DFT results

Hg4Se3S in P-43m
functional: Stillinger-Weber (force field)
energy of mixing from HgS and HgSe in the F-43m structure: 2.590 meV/atom